Simulation summary

crystal, system, functional, remark, core-level Hf 4f7/2 binding-energy shift (relative to the substrate's own line) [eV], initial-state part of the Hf 4f7/2 shift (relative to the substrate's own line) [eV], final-state (screening) part of the Hf 4f7/2 shift (relative to the substrate's own line) [eV]
clean m-HfO2(-111), "surface Hf atom (bonded to 6 O, and to F of the adsorbate; 1.3 Å below the adsorbate-free surface's top heavy atom; one of 2 alike) beside intact adsorbed BF3, adsorbed at a surface density of 0.76 × 10¹⁴ per cm²", r2SCAN ΔSCF on r2SCAN+rVV10 geometries, "its lab check passed, but had no case like this; less sure for a transition metal in a compound", 0.25, 0.11, 0.14